DFT results

According to PBEsol, a neutral Al-on-Pd antisite in HfFePdAl (I-4m2) (32-atom cell) has a mean radial displacement of the defect's first coordination shell (positive outward) of 0.017 Å and a largest host-atom relaxation distance of 0.045 Å.